Simulation summary

LAK with a full core hole on r2SCAN geometries gives an O atom (neighbours Ga at 1.84 Å (which has 5 O), Ga at 1.93 Å (6 O), Zn at 2.05 Å (4 O), Zn at 2.11 Å (4 O)) in a-Ga-Zn-O (cation ratio Ga:Zn = 1:2) (defect-free, quenched sample 5, 1 eV broadening, energy scale calibrated to ZnO's measured peak) (remark: not checked against measurements; a learned potential made the glass) an O K-edge XAS peak cross-section (1st of 4 peaks) of 1.29 Mb, a peak absorption cross section at the oxygen K edge (2nd peak out of 4) of 0.58 Mb, an O K-edge NEXAFS cross section at the 3rd of 4 maxima of 0.62 Mb and a maximum cross-section of the 4th of 4 peaks in the O K-edge absorption spectrum of 0.53 Mb.

finite-field PBEsol predicts that those unreacted O-H bonds that were held in place (6 per cell) around the step O-SnMe3* + H2O → O-SnMe2(OH)* + CH4 (earlier: SnMe4 binds at O-H and loses Me as CH4) on amorphous InGaZnO4 with 6.9 OH/nm² (1.2 nm² cell) (remark: not checked against measurements; one small patch, and a learned potential made the glass; another conformer than in r2SCAN+rVV10; the product may have lower forms; each bond is taken as a local mode) has a combined infrared band strength of their stretches following the step, for polarisation normal to the surface of 58 km/mol.

HSE06 on r2SCAN geometries predicts that GaSb (F-43m) with Mg on 6.25% of the Ga sites (1.1×10²¹ cm⁻³) (periodic array of neutral dopants, at the undoped r2SCAN+rVV10 lattice, no spin-orbit coupling) (remark: not checked against measurements) has an impurity potential seen by holes 0.32 eV from EV at a crystal momentum transfer of 0.73 Å⁻¹ (rms matrix element × V_cell) of 63 eV Å³.

RPBE ΔSCF on r2SCAN+rVV10 geometries gives a surface Ti atom (bonded to 5 N, and to Cl of the adsorbate; 0.1 Å above the adsorbate-free surface's top heavy atom) beside the adsorbed product of the step TaCl5 → TaCl4* + Cl* on bare TiN(100) surface (coverage 0.86 per nm²) (remark: its lab check passed, but had no case like this; its calibration, in a metal, may not carry over; the product may have lower forms) a binding energy of the Ti 2p3/2 photoemission line (zero at the Fermi level, calibrated using one measured line) of 455.21 eV.

r2SCAN+rVV10 gives Cd/1T-PtS2 monolayer with one upper-face S monovacancy (one Cd atom, no substrate) (where it lands from above) a Cd Bader charge of 0.72 e, a local magnetic moment on the Cd atom from Hirshfeld partitioning of 0.06 Bohr magnetons, a total magnetization of 2 Bohr magnetons and a shortest Cd–Pt interatomic distance of 2.67 Å.

transition-state theory on RPBE//r2SCAN+rVV10 gives the etch step (*O)3Si(NH2) + HF(g) + H2O(g) → (*O)3SiF + H2O(g) + NH3(g) (HF replacing NH2, with H2O as the proton's relay) on OH-terminated SiO2(101) (α-cristobalite, single silanols, 4.9 OH nm⁻²) (1.63 nm² cell) (remark: r2SCAN+rVV10 missed its lab check on barriers; a higher saddle may lie on the way; a proton is already shared or passed in the adsorbed state; other bonds change too) a log10 k (k in s⁻¹, reaction from the adsorbed state, 25 °C) of -4.0 and a log10 k (k in s⁻¹, reaction from the adsorbed state, 600 °C) of 6.6.

DFT-r2SCAN predicts that a freestanding 1.17 nm (010) film of NiSi (nickel monosilicide) (Pnma, #62) (7 atomic layers, with 3.5 Cl atoms/nm² adsorbed in an ordered layer on the top face, 300 K, current along [001]) (remark: not checked against measurements) has a width-normalized ballistic conductance at ΔEF = -0.2 eV of 5.65 G₀/nm, a width-normalized ballistic conductance at ΔEF = -0.1 eV of 5.91 G₀/nm, a width-normalized ballistic conductance at ΔEF = +0.1 eV of 6.32 G₀/nm and a width-normalized ballistic conductance at ΔEF = +0.2 eV of 5.36 G₀/nm.

RPBE//r2SCAN+rVV10 predicts that the etch step (*Ge)2(*GeF)GeF + H(g) → (*Ge)2GeHF + *GeF• (H• breaking the Ge-Ge dimer bond) on F-Ge(100) surface (2×1, 1 F on each dimer atom) (1.28 nm² cell) (remark: not checked against measurements) has a product energy relative to the separated reactants of -1.57 eV.

DFT-r2SCAN gives an O atom (bonded to 3 In and 1 Ga; 3.68 Å from the defect) at interstitial H (charge +1; as a hydroxyl; nearest metals Ga at 2.4 Å, In at 2.6 Å, In at 2.7 Å, In at 3.0 Å and Ga at 3.1 Å) in a-In-Ga-O (cation ratio In:Ga = 1:2) (remark: such values missed their lab check; a learned potential made the glass) an oxygen-17 quadrupolar coupling C_Q of 2.21 MHz and an electric field gradient asymmetry parameter of 0.49.

rev-vdW-DF2 predicts that the reaction CH2* + O* → CH* + OH* on Ir(100) (remark: not checked against measurements) has a reaction energy at infinite separation of the adsorbed species of -0.83 eV.

DD-RSH-CAM predicts that a Ru-on-Sb substitution (Ru_{Sb}) in BiSbTe3 (P2/m, #10) (an ordered alloy) has a nearest-neighbour distance dNN of Ru (neighbour: Te), charge -1 of 2.69 Å and an off-center distance of the Ru dopant, charge state -1 of 0.25 Å.

HSE06 on r2SCAN geometries predicts that a Ga atom (bonded to 4 O and 1 H; to 4 O without the defect; 1.92 Å from the defect) at interstitial H (charge -1; as H on metal; nearest metals Zn at 1.6 Å, Ga at 1.9 Å, Ga at 2.7 Å, Zn at 2.7 Å and Zn at 3.6 Å) in amorphous InGaZnO_x (In/Ga/Zn molar ratio 1/3/2) (remark: such values missed their lab check; a learned potential made the glass; usually not the lowest form at this charge) has a gallium-71 quadrupolar coupling C_Q of -28.9 MHz.

PBE0-D3(BJ)//ωB97X-D3(BJ) gives gas-phase e⁻ + WCl5(C5H5N) → WCl4(C5H5N) + Cl⁺ + 2 e⁻ (py: pyridine) (remark: not checked against measurements) a thermochemical onset at 0 K of 15.75 eV.

r2SCAN molecular dynamics gives the recoil ejection of OH from the surface of Si0.5Ge0.5(100)-(2×1), with one H on each dimer atom, then modified (added O: 19.6 per nm²) (kick along the outward normal to the group OH as a whole, which has 1 O-Si bond to the surface and whose O lies 1.43 Å below the highest atom, 1.22 nm² cell at 0 K, one trajectory after a recoil of 7.25 eV) a magnetisation integrated within the OH group's atomic spheres at t = 6.19 fs of 0.00 Bohr magnetons, a magnetisation integrated within the OH group's atomic spheres at t = 13.62 fs of 0.00 Bohr magnetons, a magnetisation integrated within the OH group's atomic spheres at t = 22.49 fs of 0.00 Bohr magnetons, a magnetisation integrated within the OH group's atomic spheres at t = 35.99 fs of 0.59 Bohr magnetons, a magnetisation integrated within the OH group's atomic spheres at t = 51.88 fs of 0.63 Bohr magnetons and a magnetisation integrated within the OH group's atomic spheres at t = 72.88 fs of 0.67 Bohr magnetons.

DFT-PBEsol predicts that a single Ga adatom on bare GaAs(110) (remark: the same calculation in r2SCAN+rVV10 missed its lab check on barriers) has an adatom migration barrier for hopping in the most favourable direction of 0.234 eV and an Ea for hopping along the second-fastest diffusion direction of 0.532 eV.

DD-PBE0 on HSE06 geometries predicts that a Cr-on-Sn substitution (Cr_{Sn}) in rutile tin dioxide (charge +1, spin 1/2, about D2h symmetry, nucleus: Sn with 6 O at 2.05 to 2.15 Å, 3.69 Å from the atom with the most spin, mean of 4 alike) (remark: the ground state is unsure) has a local spin population from Voronoi analysis of 0.001 electrons.

DFT-HSE06 gives V_Ga near the interface of an Al2O3 layer on the As-terminated In0.5Ga0.5As(001) surface (8.3 Å into the In0.5Ga0.5As from interface 1, the upper As-terminated (001) face of In0.5Ga0.5As against Al2O3, at a site bonded to 4 As) (remark: one site in one model; the defect moves or rebonds away from this site; this method missed its lab check) an A_iso(69Ga) of the atom with the highest spin population, q = 0 of 1927.4 MHz.

HSE06 on r2SCAN geometries gives interstitial O at the C core of the basal 30° Shockley partial in SiC (P63mc) (4H polytype, Burgers vector 1/3⟨1-100⟩, line along ⟨11-20⟩, glide plane (0001), core structure: glide set, with its core atoms paired along the line, one defect per 12.3 Å of line) (remark: the same calculation in r2SCAN missed its lab check in Si; the core shifts or is rebuilt, so it depends on the defects' spacing) a binding energy to the dislocation (positive = attractive) at a Fermi level 0.46 eV above the VBM of 4.26 eV and a binding energy to the dislocation (positive = attractive) at a Fermi level 2.39 eV above the VBM of 3.34 eV.

DFT-HSE06 gives substitutional As on an In site near the HfO2/InAs(001) interface with In-terminated InAs (0.9 Å into the InAs from interface 2, the lower cation-terminated (001) face of InAs against HfO2, at a site bonded to 2 As + 2 O) (remark: one site in one model; one charge is only metastable; this method missed its lab check) a (+2/0) charge transition level above the VBM of amorphous HfO2 of 2.83 eV, a conduction band minimum of amorphous HfO2 minus the (+2/0) charge transition level of 2.72 eV, a thermodynamic charge transition level ε(+1/0) referenced to the InAs valence band maximum of 0.55 eV, a trap level (+1/0) below EC of InAs of -0.31 eV, a (+1/0) charge transition level above the VBM of amorphous HfO2 of 2.70 eV and a conduction band minimum of amorphous HfO2 minus the (+1/0) charge transition level of 2.85 eV.

rev-vdW-DF2 gives the reaction Al(CH3CH(CH2)CH3)2(dmap)* → Al(CH3CH(CH2)CH3)2* + dmap* on Al/Cu-terminated θ-CuAl2(101) (dmap: 1-dimethylamino-2-propoxide) (remark: the surface itself rearranges; DFT didn't follow the whole path) a transition-state Al–N bond length for the bond being broken of 4.17 Å, an absolute value of the transition-state imaginary frequency, frozen slab of 40 cm^-1, a q_Bader(ads) at the TS of -0.81 e and a ZPE correction to the forward barrier of -0.08 eV.

DFT-r2SCAN predicts that Er on Si's site in HfSiO4 (I41/amd) (remark: this charge state isn't settled) has a nearest-neighbour distance dNN of Er (neighbour: O), charge +3 of 1.99 Å, an off-center distance of the Er dopant, charge state +3 of 1.56 Å, a nearest-neighbour distance dNN of Er (neighbour: O), charge +2 of 2.02 Å, an off-center distance of the Er dopant, charge state +2 of 1.38 Å, a nearest-neighbour distance dNN of Er (neighbour: O), charge 0 of 2.00 Å and an off-center distance of the Er dopant, charge state 0 of 0.52 Å.

HSE06 ΔSCF gives a Ga atom (bonded to 3 N at 1.91 to 2.00 Å and 1 O at 1.94 Å; bonded to the added O; 1.2 Å into the Al0.25Ga0.75N from the interface at the N face (000-1) of Al0.25Ga0.75N) at an N dangling bond (backed by two Al and one Ga) with O in place of the N (charge 0; 1.0 Å into the Al0.25Ga0.75N from the interface at the N face (000-1) of Al0.25Ga0.75N) in a stack of SiO2/Al0.25Ga0.75N structure with polar interfaces (remark: atoms' shifts narrowly missed their lab check; one small model of the interface) a Ga 2p BE shift (reference: mean line position inside defect-free Al0.25Ga0.75N) of 0.88 eV.

HSE06 ΔSCF on r2SCAN+rVV10 geometries predicts that a surface Y atom (bonded to 5 O, and to Cl of the adsorbate; 0.9 Å below the adsorbate-free surface's top heavy atom; one of 3 alike) beside reacted SiMe3Cl (split into C3H9Si (on O and Y) and Cl (on Y)) on clean (111) facet of bixbyite-structured Y2O3 (coverage 0.52 per nm²) (remark: its lab check passed, but had no case like this; other products may be lower; less sure for a transition metal in a compound) has an Y 3d5/2 CLS relative to the substrate component of 0.27 eV.

r2SCAN+rVV10 predicts that a surface Zr atom (bonded to 6 O, and to Cl of the adsorbate; 1.1 Å below the adsorbate-free surface's top heavy atom; one of 2 alike) beside intact adsorbed TaCl5 on clean (-111)-oriented monoclinic ZrO2 surface (coverage 0.75 per nm²) has a d_min(Zr–O) of 2.08 Å, a maximum bond distance r_max(Zr–O) of 2.25 Å and a Zr(surface)-Cl(adsorbate) bond distance of 2.72 Å.